First-principles data

Task: estimate the r2SCAN-D4//ωB97X-D3(BJ) result for the reactant complex of the gas-phase ligand exchange SiH(N(CH3)2)3 + Zn(C2H5)2 → Si(CH2CH3)(N(CH3)2)3 + ZnH(C2H5) (spin-zero state) (remark: not checked against measurements).
Answer: ΔH_298 with respect to the isolated reactants -33.5 kJ/mol

Q: What does LAK with a full core hole on r2SCAN geometries give for an O atom (neighbours Ga at 1.86 Å (which has 4 O), Zn at 1.95 Å (4 O), Zn at 1.97 Å (4 O), Zn at 2.20 Å (4 O)) in non-crystalline Ga-Zn oxide of metal composition Ga:Zn = 1:2 (melt-quench model no. 2, without defects, 1 eV smearing, energy calibration from the experimental ZnO peak position) (remark: not checked against measurements; a learned potential made the glass)?
A: The X-ray absorption cross-section σ at O K-edge peak 1 of 3 is 1.12 Mb, the X-ray absorption cross-section σ at the 2nd of 3 O K-edge peaks is 0.92 Mb and the O K-edge absorption cross section at the 3rd of 3 peaks is 0.62 Mb.